Calculated properties

SnCa3Se4 (P4/mmm) by r²SCAN → isotropic shear modulus μ (Hill approximation) 32.99 GPa, Hill Young's modulus EH 81.76 GPa, elastic stiffness coefficient c11 96.92 GPa, elastic stiffness coefficient c12 42.50 GPa, elastic stiffness coefficient c13 18.38 GPa